IKMgNiO6 (P312), biaxial ε∥ = +3.6%, (0001) plane
functional: LDA+U
largest spin moment on one atom: 1.765 μB

AlCo4Ta (P-3m1), moments aligned ferromagnetically
functional: PBE
volume: 12.2 Å³/atom